Calculated properties

crystal	symmetry	method	ρ_calc [g cm⁻³]	energy relative to the most stable decomposition products [meV/atom]	cohesive energy (E_coh) [eV atom⁻¹]	DOS at the Fermi level [per eV per atom]
Nb10C7	C2/m	r2SCAN	7.60	46	7.53	0.34